Simulation summary

Si (space group Fd3̄m, #227), cleavage through a sheet of interstitial Li in the (111) plane, lithium sheet concentration 1.95/nm², equivalent to 1 in every 4 primitive planar cells, neutral supercell, split at an interlayer distance of 2.36 Å
functional: r2SCAN
remark: on a k-mesh that may miss the band edges
calculated Eg (rigid opening δ = 2.2 Å): 0.00 eV

the Σ29 (423)[11-2] symmetric tilt grain boundary in diamond-cubic C
functional: HSE06
remark: from thin grains and few k-points, so it can be tenths of an eV off
calculated energy gap Eg: 5.72 eV
highest occupied level vs. bulk VBM: -0.21 eV
lowest unoccupied level measured from the bulk CBM: 0.16 eV

Ge (space group Fd3̄m, #227), ordered alloy with Sn on 1 of 2 Ge sites, cell formula GeSn, SG F4̄3m, charge 0, shear plane (111), shear direction [112̄], other σij = 0
functional: r2SCAN
remark: on a k-mesh that may miss the band edges
calculated HOMO–LUMO gap under 0% shear strain (zero if the impurity introduces free carriers): 0.00 eV
calculated HOMO–LUMO gap under 1.4% shear strain (zero if the impurity introduces free carriers): 0.07 eV
calculated HOMO–LUMO gap under 3.5% shear strain (zero if the impurity introduces free carriers): 0.15 eV
calculated HOMO–LUMO gap under 7% shear strain (zero if the impurity introduces free carriers): 0.00 eV
calculated HOMO–LUMO gap under 10.5% shear strain (zero if the impurity introduces free carriers): 0.00 eV
calculated HOMO–LUMO gap under 14% shear strain (zero if the impurity introduces free carriers): 0.00 eV

the (103) twin boundary in monoclinic HfO2
functional: HSE06
remark: from thin grains and few k-points, so it can be tenths of an eV off; the two grains' band edges are offset, which narrows the gap; a lower structure may exist; may depend on the cell's size
calculated energy gap Eg: 5.70 eV
highest occupied level vs. bulk VBM: 0.12 eV
lowest unoccupied level measured from the bulk CBM: 0.14 eV

Σ5 (001) twist grain boundary in rock-salt MgO
functional: HSE06
remark: from thin grains and few k-points, so it can be tenths of an eV off
calculated energy gap Eg: 5.49 eV
highest occupied level vs. bulk VBM: 0.13 eV
lowest unoccupied level measured from the bulk CBM: -0.93 eV